formula, space group, theory, result
cubic MgHfAu2, "Fm-3m, cubic", r2SCAN, d_NN(Hf–Au) 2.88 Å; d_NN(Mg–Au) 2.88 Å
cubic Co2GeS4, "Fd-3m, cubic", r2SCAN, d_NN(Co–S) 2.31 Å; d_NN(Ge–S) 2.33 Å
monoclinic Y6C3S2, "C2/m, monoclinic", r2SCAN, d_NN(Y–C) 2.46 Å; d_NN(Y–S) 2.80 Å
triclinic K3CuO3, "P-1, triclinic", r2SCAN, d_NN(Cu–O) 1.82 Å; d_NN(K–O) 2.58 Å
C8H17N5O2, P-1, r2SCAN+rVV10, d_NN(H–O) 0.99 Å; d_NN(H–N) 1.01 Å; d_NN(C–H) 1.09 Å; d_NN(C–N) 1.33 Å
monoclinic K4SbBr, "C2/c, monoclinic", r2SCAN+rVV10, d_NN(K–Br) 3.28 Å; d_NN(K–Sb) 3.48 Å
cubic K2Mg2Be3F12, "P213, cubic", r2SCAN, d_NN(Be–F) 1.53 Å; d_NN(Mg–F) 1.96 Å; d_NN(K–F) 2.79 Å
orthorhombic CrFeB, "Pnma, orthorhombic", r2SCAN, d_NN(Fe–B) 2.06 Å; d_NN(Cr–B) 2.20 Å
monoclinic K2U2SnTe6, "C2/m, monoclinic", r2SCAN+rVV10, d_NN(U–Te) 3.05 Å; d_NN(Sn–Te) 3.17 Å; d_NN(K–Te) 3.50 Å
orthorhombic RuOI2, "Immm, orthorhombic", r2SCAN+rVV10, d_NN(Ru–O) 1.87 Å; d_NN(Ru–I) 2.72 Å
monoclinic Pb2CuNpO8, "C2/m, monoclinic", r2SCAN, d_NN(Np–O) 1.88 Å; d_NN(Cu–O) 1.90 Å; d_NN(Pb–O) 2.16 Å
monoclinic WRh4Ir2, "C2/m, monoclinic", r2SCAN, d_NN(Rh–Ir) 2.66 Å; d_NN(W–Rh) 2.68 Å
monoclinic Sr3Ca7Pd4, "C2/m, monoclinic", r2SCAN, d_NN(Ca–Pd) 2.90 Å; d_NN(Sr–Pd) 3.32 Å
orthorhombic LaAl2CmO6, "Imm2, orthorhombic", r2SCAN, d_NN(Al–O) 1.90 Å; Cm–O nearest-neighbor distance 2.39 Å; d_NN(La–O) 2.42 Å
monoclinic K3La2PrO6, "C2/m, monoclinic", r2SCAN, d_NN(Pr–O) 2.44 Å; d_NN(La–O) 2.46 Å; d_NN(K–O) 2.86 Å
trigonal CeGdSbI2, "P3m1, trigonal", r2SCAN+rVV10, d_NN(Gd–Sb) 3.05 Å; d_NN(Ce–Sb) 3.14 Å; d_NN(Gd–I) 3.19 Å; d_NN(Ce–I) 3.26 Å